Simulation summary

Within r2SCAN+rVV10, tetragonal (P42/nmc) HfO2 with Ba on 3.12% of the cation sites and compensating vacancies on 1.56% of the O sites (clamped to the polar phase's (111) plane at +2% biaxial strain, in its own lowest orientation, one quasi-random Hf31BaO63 cell) (remark: the tetragonal cell is distorted, and is tetragonal only on average) is found to have a ⟨Z*⟩ of Ba of 2.78 e, a ⟨Z*⟩ of Hf of 5.22 e and a ⟨Z*⟩ of O of -2.61 e.
tetragonal (P42/nmc) ZrO$_2$:Ba with Ba at a cation-site fraction of 6.25% and compensating V_O at an O-site fraction of 3.12% (Zr$_{30}$Ba$_2$O$_{62}$ SQS supercell, one configuration, matched to the polar phase's (111) plane at -2% biaxial strain, own lowest-energy orientation) was studied in r2SCAN+rVV10 (remark: the tetragonal cell is distorted, and is tetragonal only on average), where its ⟨Z*⟩ of Ba equals 2.78 e, its ⟨Z*⟩ of Zr equals 5.40 e and its ⟨Z*⟩ of O equals -2.70 e.
tetragonal (P42/nmc) ZrO$_2$:Ba with Ba at a cation-site fraction of 3.12% and compensating V_O at an O-site fraction of 1.56% (Zr$_{31}$BaO$_{63}$ SQS supercell, one configuration, matched to the polar phase's (111) plane at +3% biaxial strain, own lowest-energy orientation) was studied in r2SCAN+rVV10 (remark: the tetragonal cell is distorted, and is tetragonal only on average), where its ⟨Z*⟩ of Ba equals 2.79 e, its ⟨Z*⟩ of Zr equals 5.34 e and its ⟨Z*⟩ of O equals -2.67 e.
Within r2SCAN+rVV10, tetragonal (P42/nmc) Hf$_{0.5}$Zr$_{0.5}$O$_2$:Ba with Ba at a cation-site fraction of 3.12% and compensating V_O at an O-site fraction of 1.56% (Zr$_{16}$Hf$_{15}$BaO$_{63}$ SQS supercell, one configuration, matched to the polar phase's (001) plane at 0% biaxial strain, own lowest-energy orientation) (remark: the tetragonal cell is distorted, and is tetragonal only on average) is found to have a ⟨Z*⟩ of Ba of 2.80 e, a ⟨Z*⟩ of Hf of 5.25 e, a ⟨Z*⟩ of Zr of 5.36 e and a ⟨Z*⟩ of O of -2.66 e.